| Compound | Symmetry | System | Method | Remark | Defect formation energy [eV] |
|---|---|---|---|---|---|
| HgZn₅S₃Se₃ | #6 | neutral S-on-Se antisite (SSe) (site 3 of 3), 24-atom cell, from the pure elements | DFT-LDA | doubtful: it includes the strain energy of another functional's geometry | -0.32 |
| La₆Bi₂AsTe₃ | #2 | neutral Te monovacancy (VTe) (site 1 of 2), 36-atom cell, from the pure elements | PET-MAD-S 1.6 (machine-learned potential) | - | 4.76 |
| In₂Ga₆N₇Sb | #6 | neutral In self-interstitial (Inᵢ), 32-atom cell, from the pure elements | PET-MAD-S 1.6 (machine-learned potential) | - | 0.29 |
| FeCo₃Si₄ | #146 | neutral Si-on-Fe antisite (SiFe), 32-atom cell, from the pure elements | r2SCAN meta-GGA | - | 2.43 |
| ZnCr₂SnO₆ | #146 | neutral Cr-on-Sn antisite (CrSn), 40-atom cell, from the pure elements | r2SCAN meta-GGA | - | -0.98 |
| Sr₂AuZn₄Sn₃ | #115 | neutral Sn monovacancy (VSn) (4-fold site), 30-atom cell, from the pure elements | DFT-LDA | doubtful: it includes the strain energy of another functional's geometry | 1.68 |
| MgSnC2O6 | R-3 | neutral Sn vacancy, 40-atom cell, from the pure elements | AM05 | doubtful: it includes the strain energy of another functional's geometry | 2.22 |
| Ga7P2As4Sb | Cm | neutral Ga-on-As antisite (site 4 of 4), 42-atom cell, from the pure elements | optB88-vdW | doubtful: it includes the strain energy of another functional's geometry | 1.73 |
| LiPdH | #123 | neutral O in an interstitial position (Oᵢ), 48-atom cell, from the pure elements | BEEF-vdW | doubtful: it includes the strain energy of another functional's geometry | -2.52 |
| PbSn₅Se₆ | #12 | neutral Sn monovacancy (VSn) (site 3 of 3), 36-atom cell, from the pure elements | SevenNet-l3i5 (machine-learned potential) | - | 0.35 |
| Sr₅Al₅Sn | #187 | neutral B in an interstitial position (Bᵢ), 44-atom cell, from the pure elements | DFT (PBEsol) | - | 1.84 |
| ordered ZnS₀.₂Se₀.₄Te₀.₄ | #8 | neutral Zn monovacancy (VZn) (next to 1 Se and 3 Te), 30-atom cell, from the pure elements | r2SCAN+D4 | - | 2.75 |
| Hf₄NiGe | #97 | neutral Hf-on-Ni antisite (HfNi), 24-atom cell, from the pure elements | DFT (PBEsol) | - | 1.90 |
| Mg₃Ga₂Si₃N₈ | #81 | neutral Ga monovacancy (VGa) (site 1 of 2), 32-atom cell, from the pure elements | optPBE-vdW | doubtful: it includes the strain energy of another functional's geometry | 7.27 |
| Ti₆C₂NO₃ | #12 | neutral O monovacancy (VO) (site 2 of 2), 36-atom cell, from the pure elements | MACE-MPA-0 (machine-learned potential) | - | 5.15 |
| Cs2LiPO4 | Cmc21 | neutral Cs vacancy (7-fold site), 32-atom cell, from the pure elements | DFT (PBEsol) | - | 4.15 |
| Ga4N3P | I-42m | neutral N vacancy (site 1 of 2), 32-atom cell, from the pure elements | HSE06 hybrid DFT | doubtful: it includes the strain energy of another functional's geometry | 3.13 |
| BaCrP₂O₇ | #2 | neutral O monovacancy (VO) (site 6 of 7), 44-atom cell, from the pure elements | DFT (PBEsol) | - | 4.50 |
| Ba2Au4GaGe3 | P-4m2 | neutral Ba vacancy, 30-atom cell, from the pure elements | r2SCAN meta-GGA | - | 3.88 |
| Sc2Ni12P7 | P-6 | neutral P-on-Sc antisite (15-fold site), 42-atom cell, from the pure elements | HSE06 hybrid DFT | doubtful: it includes the strain energy of another functional's geometry | 5.07 |
| Sc5In3N8 | Fmm2 | neutral N vacancy (site 2 of 4), 32-atom cell, from the pure elements | DFT (PBEsol) | - | 2.91 |
| NiAgCu6 | Pm | neutral Cu vacancy (next to 4 Ag, 6 Cu and 2 Ni), 32-atom cell, from the pure elements | DFT (PBEsol) | - | 0.91 |
| Zr₂TiMo₃N₆ | #149 | neutral N monovacancy (VN), 36-atom cell, from the pure elements | DFT (PBEsol) | - | 3.28 |
| ZrTiV2Si8 | P1 | neutral V vacancy (10-fold site), 36-atom cell, from the pure elements | r2SCAN meta-GGA | - | 1.48 |
| Y₃Sc₃In₂N₈ | #6 | neutral Y self-interstitial (Yᵢ), 32-atom cell, from the pure elements | SOGGA11 | doubtful: it includes the strain energy of another functional's geometry | 8.37 |
| GaAl₆P₃As₄ | #2 | neutral P monovacancy (VP) (site 2 of 2), 28-atom cell, from the pure elements | HSE06 hybrid DFT | doubtful: it includes the strain energy of another functional's geometry | 0.50 |
| CaZrN2 | R-3m | neutral H interstitial, 28-atom cell, from the pure elements | HSE06 hybrid DFT | doubtful: it includes the strain energy of another functional's geometry | 0.99 |
| CuMn2Se4 | Fd-3m | neutral Mn-on-Cu antisite, 28-atom cell, from the pure elements | DFT (PBEsol) | - | 0.65 |
| In2Al5As6Sb | Cm | neutral As-on-In antisite (next to 1 As and 3 Sb), 42-atom cell, from the pure elements | r2SCAN meta-GGA | - | 0.79 |
| TiS₂I₂ | #12 | neutral S monovacancy (VS) (site 1 of 2), 30-atom cell, from the pure elements | SevenNet-l3i5+D3(BJ) (machine-learned potential) | - | 0.47 |
| La₃SnO₂ | #139 | neutral La self-interstitial (Laᵢ), 30-atom cell, from the pure elements | DFT (PBEsol) | - | 3.10 |
| Si₄C₃Ge | #26 | neutral Si monovacancy (VSi) (next to 3 C), 32-atom cell, from the pure elements | SevenNet-0+D3(BJ) (machine-learned potential) | - | 1.45 |